First-principles data

We ran HSE06 on MgZrRh (P4/nmm) (remark: doubtful: it includes the strain energy of another functional's geometry) and found that its ΔHf is -0.65 eV per atom.
We ran LDA on Sc2Te (C2/m) (remark: doubtful: it includes the strain energy of another functional's geometry) and found that its ΔHf is -0.83 eV per atom.
We ran PET-OMat-S (machine-learned potential) on NbCrMo (Imma) and found that its ΔHf is 0.04 eV per atom.
When Y6S3Te5Se (Cm) is calculated with r²SCAN+D3(BJ), the ΔHf is -1.92 eV per atom.
We ran r²SCAN+SOC on CaYPt4Sn2 (P-6m2) (remark: doubtful: it includes the strain energy of another functional's geometry) and found that its ΔHf is -0.92 eV per atom.
We ran PBEsol on La8CuSn2 (P-1) and found that its ΔHf is -0.35 eV per atom.
When In2Al (C2/c) is calculated with PBEsol+D3(BJ) (remark: doubtful: it includes the strain energy of another functional's geometry), the ΔHf is 0.10 eV per atom.
When ZrIrAl2 (Cmcm) is calculated with SevenNet-l3i5 (machine-learned potential), the ΔHf is -0.86 eV per atom.
We ran r2SCAN on RbCdSbBr5Cl (P1) and found that its ΔHf is -1.26 eV per atom.
We ran SevenNet-l3i5 (machine-learned potential) on Ti3CoSi2 (Pnnm) and found that its ΔHf is -0.74 eV per atom.
We ran rVV10 on a 2D sheet of IrSF (P3m1) (1-layer-thick film) and found that its ΔHf is -0.83 eV per atom.
We ran GAM on Ag7InSn2 (C2/m) and found that its ΔHf is -0.05 eV per atom.
When Ti4AuZn (P4/mmm) is calculated with TM (remark: doubtful: it includes the strain energy of another functional's geometry), the ΔHf is -0.25 eV per atom.
When MgScAu2Si2 (P-6m2) is calculated with HSE06 (remark: doubtful: it includes the strain energy of another functional's geometry), the ΔHf is -0.61 eV per atom.
We ran rMS-RPBEl on Pd3Sb2 (Ibam) (remark: doubtful: it includes the strain energy of another functional's geometry) and found that its ΔHf is -0.49 eV per atom.
When MgFe3O4 (Pm-3m) is calculated with r2SCAN, the ΔHf is -1.67 eV per atom.
When GaAl4P2Sb2As (C2) is calculated with TM (remark: doubtful: it includes the strain energy of another functional's geometry), the ΔHf is -0.23 eV per atom.
When NbMo2 (Fd-3m) is calculated with HSE06, the ΔHf is 0.10 eV per atom.
We ran HSE06 on In4Ga4P7As (Cm) and found that its ΔHf is -0.39 eV per atom.
When Bi2Si3O9 (P63/m) is calculated with LDA (remark: doubtful: it includes the strain energy of another functional's geometry), the ΔHf is -2.56 eV per atom.
When IrCo4 (I4/mmm) is calculated with r2SCAN (remark: doubtful: it includes the strain energy of another functional's geometry), the ΔHf is 0.06 eV per atom.
When NbMoSi (P-62m) is calculated with r²SCAN+SOC, the ΔHf is -0.59 eV per atom.
We ran TM on Hf2TiGe2 (C2/m) (remark: doubtful: it includes the strain energy of another functional's geometry) and found that its ΔHf is -0.68 eV per atom.
We ran PET-MAD-S 1.6 (machine-learned potential) on Ba3Pd2Ga2 (Immm) and found that its ΔHf is -0.62 eV per atom.